First-principles data

r2SCAN run on orthorhombic HfPd3Sc2 in Cmmm, #65 finished: cell volume per atom = 18.1 Å³ per atom
r2SCAN run on tetragonal Ge2IrNiY in I-4m2, #119 finished: magnitude of the spin contribution to the nickel magnetic moment in the presence of SOC = 0.46 μB, magnitude of the spin contribution to the iridium magnetic moment in the presence of SOC = 0.16 μB
r2SCAN run on hexagonal AlNiZr in P-62m, #189 finished: n(Zr 4d) per atom summed over filled states = 3.1, band center ε_4d − EF of occupied Zr states = -2.36 eV, n(Ni 3d) per atom summed over filled states = 8.8, band center ε_3d − EF of occupied Ni states = -2.41 eV, n(Al 3p) per atom summed over filled states = 2.5, band center ε_3p − EF of occupied Al states = -2.95 eV
r2SCAN run on tetragonal CeIr2Si2 in I4/mmm, #139 finished: D(EF) with spin-orbit interaction = 0.57 per eV per atom
r2SCAN+rVV10 run on monoclinic Cr2Te6Tl3U in C2/m, #12 finished: net spin moment = 0.75 Bohr magnetons per atom
r2SCAN+rVV10 run on tetragonal Br7K3Sn2 in I4/mmm, #139 finished: formation energy per atom = -1.33 eV per atom
r2SCAN run on LaMn2Ni3 in P6/mmm finished: maximum ρλ over the transport axes = 18.6 ×10⁻¹⁶ Ω m², transport spin polarisation = 6 %
r2SCAN run on tetragonal MoSnTi in I4/mmm, #139 finished: Mo quadrupolar coupling constant CQ (absolute value) = 2.71 MHz, highest Mo NQR frequency = 0.814 MHz, Sn-site Vzz = -2.26 ×10²¹ V/m², Sn-site field-gradient asymmetry parameter = 0.00